{"compound": "CH on Ru(10-15)", "method": "rev-vdW-DF2", "remark": "this method missed its lab check", "formation energy referenced to gas-phase CH4 and H2 [eV]": 0.40}